Calculated properties

We ran DFT (r2SCAN) on SrLaPd2In4 [Amm2] and found that its computed band gap is 0.00 eV.
We ran hybrid DFT (HSE06) on orthorhombic Ba2SnGeTe5 [No. 36] and found that its computed band gap is 0.00 eV.
We ran DFT (r2SCAN) on rhombohedral Cr2GeVSe6 [No. 146] and found that its computed band gap is 0.00 eV.
We ran hybrid DFT (HSE06) on tetragonal NaGa2Br3 [No. 139] and found that its computed band gap is 2.38 eV.